## K2Sr14Ge3Te9 (space group P2)
HSE results
calculated band gap: 1.4 eV